Computed values

compound  symmetry  theory  small-sphere absorption in water over the 400–700 nm range [μm²/μm³]  small-sphere absorption in water over the 700–1350 nm range [μm²/μm³]
B2CoNi  No. 38  r²SCAN  15  5.1